{"formula": "wurtzite MgTe", "case": "under biaxial strain of +0.75% in the (0001) plane", "xc": "DFT (r2SCAN)", "lowest optical phonon at the zone centre (negative if imaginary) [cm⁻¹]": 42.63, "mean lattice thermal conductivity at 300 K [W/(m K)]": 17.08, "lattice thermal conductivity across the c axis at 300 K [W/(m K)]": 16.18, "lattice thermal conductivity along the c axis at 300 K [W/(m K)]": 18.88, "mean lattice thermal conductivity at 300 K with a single isotope of each element [W/(m K)]": 18.18}